[PET-OMat-S (machine-learned potential)] intermetallic Au₃PdSn₄ in P2/m, monoclinic (remark: without LO-TO splitting): highest-frequency Γ mode without LO–TO splitting = 182 cm⁻¹